## isolated slab with 6 metal-atom layers built from bulk ferroelectric Pca21 ZrO2 in the (001) orientation, Ps ∥ c, 1×2, 2 OH⁻ added on the face the polarization points toward and 2 H⁺ on the opposite face, 1 Nb for Zr with 1 N for O per 53 Å² cell, dopants in the first cation layer at the face the polarization points away from
r2SCAN+rVV10 results
remark: not checked against measurements
mean effective coordination number (ECoN) of Nb: 3.9
average length of the bonds formed by niobium: 1.883 angstrom
mean Nb Bader charge: 2.70 e
mean number of cations bound to NH2: 2
mean bond length of NH2: 2.33 Å
mean Bader charge of NH2: -0.64 e

## non-crystalline In–Ga–Zn oxide with [In]:[Ga]:[Zn] = 5:1:6, In atom (bonded to 7 O at 2.20 to 2.52 Å), defect-free, melt-quenched sample 7
HSE06 on r2SCAN geometries results
remark: such values missed their lab check, which had only other elements; a learned potential made the glass
¹¹⁵In quadrupolar coupling constant C_Q: 142 MHz